First-principles data

(Sc, Sb) co-doped rutile TiO₂ with 2 Sc and 2 Sb on Ti sites in 8 formula units, lowest arrangement found, stress-free, space group C2/m, the ideal rutile cell's axes a ≤ b, single domain at 0 K and fixed strain
functional: DFT-LDA
remark: the same calculation in r2SCAN+rVV10 missed its lab check; undoped rutile TiO2 comes out much too soft
b-axis relative permittivity between −1 and +1 MV/cm: 45.7
P_ind along b at 1 MV/cm: 3.96 μC/cm2
stored energy density at 1 MV/cm along the b axis: 1.98 J/cm³

monoclinic HfO2 [P21/c], interstitial W, in the growth that favours it most, with chemical potentials relative to the elements of 0 eV for W
functional: r2SCAN with HSE06 band edges
remark: a lower state may be missing; an unsure finite-size correction; not checked against measurements
formation energy in the +6 charge state with the Fermi level at the valence band maximum: -8.44 eV
formation energy in the +5 charge state with the Fermi level at the valence band maximum: -7.47 eV
formation energy in the +4 charge state with the Fermi level at the valence band maximum: -5.58 eV
formation energy in the +3 charge state with the Fermi level at the valence band maximum: -3.45 eV
formation energy ΔEf with the Fermi level at the center of the bandgap: 5.08 eV

cubic cobalt disilicide (CoSi₂) [Fm-3m, No. 225], free-standing 1.88 nm thick (110) film, 10 monolayers
functional: DFT (r2SCAN)
remark: this method missed its lab check on elements' work functions
work function Φ: 4.96 eV

gaseous SiH2ClI, name: chloroiodosilane
functional: ωB97M-V//ωB97X-D3(BJ)
I 5p contribution to the hole orbital after ionisation without geometry relaxation: 92 %
H 1s contribution to the hole orbital after ionisation without geometry relaxation: 7 %
RMS radius of the orbital vacated by vertical ionization: 1.6 angstrom

substitutional Cl at the O site in low-density amorphous InGaZnO₄ (ρ = 5.53 g/cm³)
functional: DFT (r2SCAN)
remark: a learned potential made the glass; not checked against measurements; some of its traps are shallow in r2SCAN, and may ionise in a larger cell
std. dev. of the charge-state transition level ε(+1/-1) over sites: 0.12 eV

Al on Ti's site in a stack of amorphous HfO2 and amorphous SiO2 between TiN(001) electrodes with 1.7 more O per nm², in the electrode's outer plane at interface 1 (with the amorphous HfO2), at a site bonded to 5 N + 1 O, 8.6×10¹³ per cm²
functional: hybrid DFT (HSE06)
remark: one site in one model; only its sign was checked against measurements
shift in electron barrier height (positive if the EWF increases): -0.05 eV

monoclinic (P21/c) Hf0.5Zr0.5O2 with V on 12.5% of the cation sites and N on 6.25% of the anion sites, stress-free, one quasi-random Hf14Zr14V4O60N4 cell
functional: r2SCAN+rVV10
mean net Bader charge of V: 2.20 e
mean net Bader charge of Hf: 2.71 e
mean net Bader charge of Zr: 2.68 e
mean net Bader charge of O: -1.32 e
mean net Bader charge of N: -1.22 e

the gas-phase dissociative electron attachment e⁻ + SnH3F → SnH2F⁻ + H
functional: ωB97M-V//ωB97X-D3(BJ)
remark: not checked against measurements
Eth (thermochemical, 0 K): 0.82 eV

gaseous CrCl, name: chromium monochloride
functional: binary-encounter-Bethe (BEB) theory on Hartree-Fock orbitals with an ωB97M-V threshold
remark: not checked against measurements; Hartree-Fock's electronic state may differ from DFT's
10 eV total electron ionisation (EI) cross-section: 0.244 Å²
12 eV total electron ionisation (EI) cross-section: 0.657 Å²
15 eV total electron ionisation (EI) cross-section: 1.83 Å²
20 eV total electron ionisation (EI) cross-section: 3.58 Å²
30 eV total electron ionisation (EI) cross-section: 5.57 Å²
50 eV total electron ionisation (EI) cross-section: 6.94 Å²

β-Si₃N₄(0001) surface with OH and NH densities of 6.0 and 6.0 nm⁻², respectively, bis(ethylcyclopentadienyl)ruthenium adsorbed on a full inhibitor layer of bis(dimethylamino)dimethylsilane (bound by SiMe2(NMe2)2 + H* → SiC4H12N* + C2H7N; 2.0 per nm²), 1.50 nm² supercell, gas pressure 10 Pa
functional: transition-state theory on rev-vdW-DF2//r2SCAN+rVV10
remark: not checked against measurements; the slab has a lower form; with estimated vibrations
log₁₀ of the equilibrium fractional surface coverage of the undissociated molecule at 250 °C, reactions excluded: -10.0

Si substituting for Sc at the Σ11 (113)[1-10] symmetric tilt grain boundary in L12 Al3Sc, 1.81 solute atoms per nm²
functional: LAK + Landauer transport
remark: the same calculation in r2SCAN missed its lab check on pure metals' clean boundaries; the solute changed the boundary's structure; may not be converged
ΔRA relative to the clean boundary: -0.25 fΩ m²
RA: 1.53 fΩ m²
1 − T̄ (T̄ = mean electron transmission probability): 46.6 %
areal Landauer conductance: 0.3050 ×10¹⁵ S/m²

amorphous WO3 with 4.1 OH per nm² (a model of tungsten's native oxide), HfCl4 adsorbed on a full inhibitor layer of bis(dimethylamino)dimethylsilane (bound by SiMe2(NMe2)2 + 2 H* → SiC4H13N* + C2H7N; 2.0 per nm²), 1.46 nm² cell, gas at 10 Pa
functional: transition-state theory on optB88-vdW//r2SCAN+rVV10
remark: not checked against measurements; one patch of a glass that a learned potential made; other bonds change too; with estimated vibrations
log₁₀ of the equilibrium fractional surface coverage of the undissociated molecule at 250 °C, reactions excluded: -0.8

diffusion of the Al vacancy along the (101)[010] symmetric tilt grain boundary in θ-CuAl2
functional: RPBE
remark: not checked against measurements; a lower structure of the clean boundary exists
E_seg relative to the same defect in bulk CuAl₂ (negative = bound): -0.50 eV

W(110) (clean surface), reaction Hf(NMe2)4 → Hf(NMe2)3* + NMe2* (Hf(NMe2)4 = tetrakis(dimethylamido)hafnium) at a full inhibitor layer of isopropanol (bound by iPrOH → C3H7O* + ½ H2; 4.0 per nm²), less one molecule per cell,, 1.48 nm² supercell, gas pressure 10 Pa
functional: transition-state theory on r2SCAN+rVV10
remark: not checked against measurements; a product has no bond to the surface, and might desorb; includes a rearrangement of the surface; the inhibitors move aside, over an unknown barrier; with estimated vibrations
base-10 logarithm of the per-site net rate in s⁻¹ at 150 °C, assuming no competing reactions: -16.0
base-10 logarithm of the per-site net rate in s⁻¹ at 250 °C, assuming no competing reactions: -14.3
base-10 logarithm of the per-site net rate in s⁻¹ at 350 °C, assuming no competing reactions: -13.1

GaF₃(01-12), fivefold site, ligand transfer F* + Hacac → acac* + HF, which hands acac to a top Ga atom (originally bonded to 5 F), 2.01 nm² surface cell
functional: ωB97M-V//r2SCAN+rVV10
remark: not checked against measurements
energy of adsorption before the reaction step (negative if bound): -2.22 eV
ΔE (separated reactants → separated products): -1.21 eV
reaction energy from the separated reactants to the separated products, in the surface's lowest form found: -1.33 eV

Ru(0001) with one hcp-bound O atom per four top-layer Ru atoms (2×2 periodicity), Hf atom (bonded to 3 N and 5 C, and to O of the surface) of intact adsorbed HfCp(NMe2)3, θ = 0.99 nm⁻²
functional: r2SCAN ΔSCF on r2SCAN+rVV10 geometries
remark: its lab check passed, but had no case like this; its calibration, in a metal, may not carry over; less sure for a transition metal in a compound
BE(Hf 4f7/2) relative to the Fermi edge with single-line experimental calibration: 15.74 eV

amorphous In-Ga-Zn oxide (In:Ga:Zn = 10:1:1), O atom (bonded to 2 In and 1 Ga; 2.86 Å from the defect) at an O vacancy holding two H (charge 0; as two H on metals; the missing O was bonded to 3 In; nearest metals In at 1.7 Å, In at 2.3 Å, In at 2.3 Å, In at 3.1 Å and In at 3.6 Å)
functional: DFT (r2SCAN)
remark: such values missed their lab check; a learned potential made the glass
¹⁷O C_Q: 5.28 MHz
asymmetry parameter η of the electric field gradient tensor: 0.55

bare Cu(111), reaction C2H5O* + H2 → EtOH + H* at a full inhibitor layer of ethanol (bound by EtOH → C2H5O* + ½ H2; 4.7 per nm²), 1.48 nm² cell, gas at 10 Pa
functional: transition-state theory on optB88-vdW//r2SCAN+rVV10
remark: r2SCAN+rVV10 missed its lab check on layers' densities and losses
Arrhenius activation energy at 250 °C, relative to the adsorbed state: 0.51 eV
log10 of the forward rate constant from the adsorbed state (s⁻¹) at 250 °C: 4.7
log10 of the backward rate constant (s⁻¹) at 250 °C: 5.4
Arrhenius activation energy of the gaseous product's desorption step, 250 °C: 0.49 eV
base-10 logarithm of the product desorption rate constant in s⁻¹ at 250 °C: 11.7
log10 of the reactive sticking coefficient at 250 °C: -7.5

N vacancy near the interface of Al₀.₂₅Ga₀.₇₅N strained in-plane to the GaN(0001) lattice, 6.1 Å into Al₀.₂₅Ga₀.₇₅N from interface 1, the Ga-polarity (0001) surface of GaN adjoining Al₀.₂₅Ga₀.₇₅N, 1 Al + 3 Ga first neighbours
functional: hybrid DFT (HSE06)
remark: one site in one model
net spin moment, q = 0: 1 Bohr magnetons
d(Ga–Ga), shortest across the vacancy in the 0 charge state: 2.94 angstrom
highest Hirshfeld atomic spin density, on Ga, q = 0: 0.20 Bohr magnetons

rutile tin(IV) oxide, O self-interstitial (Oᵢ), charge 0, C2 symmetry, atom: the defect's O, with 1 O and 2 Sn as neighbours
functional: DFT (r2SCAN)
largest principal self-force constant with all other atoms frozen: 27.2 eV/Å²
second-largest eigenvalue of the single-atom Hessian (all other atoms frozen): 14.7 eV/Å²
on-site force constant along the softest direction (all other atoms fixed): 4.97 eV/Å²

the gas-phase dissociative ionization e⁻ + ZrCl2(OMe) → ZrCl(OMe) + Cl⁺ + 2 e⁻
functional: ωB97M-V//ωB97X-D3(BJ)
remark: not checked against measurements; a ground state's spin is unsure
Eth (thermochemical, 0 K): 18.40 eV

TiTaN2 [I41/amd], Mo migration by the interstitial mechanism, an ordered alloy
functional: PBEsol on r2SCAN geometries
remark: not checked against measurements
migration barrier Em (∥ [100]): 1.05 eV
Em (3D): 1.05 eV
formation energy of the highest transition state for Mo migration, referenced to bulk Mo: 10.02 eV

trigonal Ni₂Al₃ [P-3m1, No. 164], neutral vacant Ni site (Va_Ni), with pure nickel as the reservoir for the removed atom
functional: PBEsol on rescaled r2SCAN geometries
remark: not checked against measurements
defect formation energy: 2.06 eV

orthorhombic nickel monosilicide (NiSi) [Pnma, No. 62], MnP-type, b < a < c, equibiaxial tensile strain in the (100) plane, relaxed along the plane normal
functional: DFT (r2SCAN)
energy relative to the unstrained crystal at 0.8% in-plane biaxial strain: 1.3 meV/atom
energy relative to the unstrained crystal at 2% in-plane biaxial strain: 8.0 meV/atom
energy relative to the unstrained crystal at 4% in-plane biaxial strain: 29.3 meV/atom
energy relative to the unstrained crystal at 5% in-plane biaxial strain: 45.0 meV/atom
energy relative to the unstrained crystal at 6% in-plane biaxial strain: 63.0 meV/atom
energy relative to the unstrained crystal at 6.7% in-plane biaxial strain: 76.2 meV/atom